First-principles data

compound & system & method & maximum Cl-Ga-O angle [°] \\
\hline
gaseous GaCl3(OMe2) & name: trichloro(dimethyl ether)gallium & ωB97X-D3(BJ) & 102 \\